First-principles data

Compound	Case	Method	Breaking Mo-C bond distance at the TS [angstrom]	Imaginary frequency of the transition state (magnitude, rigid slab) [cm⁻¹]	net atomic Bader charges summed over the adsorbate in the transition state [e]	ΔZPE‡ (forward) [eV]
the reaction MoCp(CO)2(NO)* → MoCp(CO)(NO)* + CO* on Mo(321) precovered with 10.8 H per nm²	1.67 nm² cell	rev-vdW-DF2	3.28	25	-3.06	-0.02